Task: estimate the GGA-PBEsol result for RbCdSbBr₂Cl₄ (space group C2).
Answer: mean electronic relative permittivity 3.382 and long-wavelength refractive index (mean over directions) 1.839

Q: What does GGA-PBEsol give for tetragonal MgCuAgI$_4$ (space group I-4)?
A: The mean electronic relative permittivity is 4.858 and the long-wavelength refractive index (mean over directions) is 2.204.

Task: estimate the GGA-PBEsol result for wurtz-stannite Ag$_2$CdSiS$_4$ (remark: doubtful).
Answer: mean electronic relative permittivity 6.822 and long-wavelength refractive index (mean over directions) 2.612

Task: estimate the GGA-PBEsol result for Na2LaSbS4 (space group P2/m).
Answer: mean electronic relative permittivity 7.216 and long-wavelength refractive index (mean over directions) 2.686

Q: What does GGA-PBEsol give for monoclinic Pb$_4$Zr$_3$TiO$_{12}$ (space group Cm)?
A: The mean electronic relative permittivity is 6.268 and the long-wavelength refractive index (mean over directions) is 2.504.

Q: What does GGA-PBEsol give for MgZn3S2Te2 (space group Pm) (remark: doubtful)?
A: The mean electronic relative permittivity is 7.215 and the long-wavelength refractive index (mean over directions) is 2.686.

Task: estimate the GGA-PBEsol result for Ba2Pb2HfZr3O12 (space group P-4m2).
Answer: mean electronic relative permittivity 5.909, long-wavelength refractive index (mean over directions) 2.431 and birefringence (extraordinary less ordinary index) 0.000

Task: estimate the GGA-PBEsol result for monoclinic AgAuN$_2$O$_6$ (space group P2).
Answer: mean electronic relative permittivity 4.653 and long-wavelength refractive index (mean over directions) 2.157